Calculations on a two-dimensional crystal of VS2 (vanadium(IV) sulfide) with PBE (remark: without LO-TO splitting) yield a top zone-centre optical mode of 430 1/cm.
Calculations on InCrO3 in Pna2_1 with PW91 (remark: doubtful: it includes the strain energy of another functional's geometry) yield a formation enthalpy of -1.81 eV atom⁻¹.
Calculations on Ga5PAs4 in R3m with PBE+D3(BJ) yield a directionally averaged hole effective mass (harmonic mean) of 0.098 m_0.
Calculations on Pb2HfRuO6 in I4/m with HSE03 yield a magnetization M of 0.20 μB per atom.